{"formula": "monoclinic Au2 Cu1 Pd2(110) surface", "sg": "No. 12", "case": "7.1 Å film", "xc": "HSE06", "remark": "doubtful: it includes the strain energy of another functional's geometry", "surface energy [J/m²]": 1.37}